We ran RPBE ΔSCF on r²SCAN+rVV10 geometries on a C atom (bonded to H, 2 C and Co, and to Rh of the surface) of intact adsorbed CoCp2 on adsorbate-free Rh(111) (θ = 1.01 nm⁻²) (remark: its lab check passed, but had no case like this; partly dissociated, with a bond stretched by over 18%; includes a rearrangement of the slab) and found that its core-level C 1s binding energy (from the Fermi level, calibrated to one measured line) is 284.38 eV.
We ran HSE06 on the magnesium–fluorine complex (Mg$_\text{Si}$–F$_\text{i}$) in 4H-carborundum (lowest formation energy configuration for each q) (remark: not checked against measurements) and found that its relaxation volume (charge 0) is 15.3 Å³, its slope of the formation energy with tensile biaxial strain in the (001) plane (charge 0) is -327 meV/%, its slope of the formation energy with tensile strain under uniaxial stress along [100] (charge 0, minimum over orientations) is -150 meV/% and its slope of the formation energy with tensile strain under uniaxial stress along [100] (charge 0, maximum over orientations) is -119 meV/%.
We ran ωB97M-V without VV10//ωB97X-D3(BJ) on gaseous Pt(CO)2(NMe3) (name: dicarbonyl(trimethylamine)platinum) (remark: not checked against measurements) and found that its mean static electronic polarizability is 17.2 Å³.
We ran PBEsol on the band of the Si-N stretch of NH2 bonded to Hf and Si (2 modes per cell) at the reacting site after the step N-H* + HfCl4 → N-HfCl3* + HCl on α-cristobalite SiO2(101) with 4.9 NH2 per nm² (1.6 nm² cell) (remark: such values missed their lab check in r2SCAN+rVV10; one of several forms of this termination; the product may have lower forms) and found that its harmonic wavenumber (intensity-weighted mean) is 813 cm-1.